First-principles data

HoAuSn in P63mc / r²SCAN / interband ε2 (0.5 eV) 0.59 / interband ε2 (0.75 eV) 6.3 / interband ε2 (1 eV) 17 / interband ε2 (1.25 eV) 16 / interband ε2 (1.5 eV) 14 / interband ε2 (2 eV) 30
LaRhCuSn2 in P21/m / r²SCAN / interband ε2 (0.5 eV) 54 / interband ε2 (0.75 eV) 39 / interband ε2 (1 eV) 26 / interband ε2 (1.25 eV) 20 / interband ε2 (1.5 eV) 17 / interband ε2 (2 eV) 11